crystal & space group & case & functional & mean isomer shift against CaSnO3 or SnO2 [mm/s] \\
\hline
Sr3Zn4Sn4 & Immm & 119Sn Mössbauer spectrum & r²SCAN & 1.81 \\
Sn4PSe3 & No. 13 & 119Sn Mössbauer spectrum & r2SCAN+rVV10 & 3.31 \\
SrMgPdSn2 & P4/nmm & 119Sn Mössbauer spectrum & r²SCAN & 1.92 \\
Sn5GeSb4 & I4/mmm & 119Sn Mössbauer spectrum & r2SCAN+rVV10 & 2.48 \\
Sr3Ga2Sn3 & No. 63 & 119Sn Mössbauer spectrum & r²SCAN & 2.10 \\
EuSn3I8 & R-3m & 119Sn Mössbauer spectrum & r2SCAN+rVV10 & 4.06 \\
La4Mg7Sn6 & No. 12 & 119Sn Mössbauer spectrum & r²SCAN & 1.85 \\
Ba3Sn2S7 & No. 14 & 119Sn Mössbauer spectrum & r2SCAN+rVV10 & 1.29 \\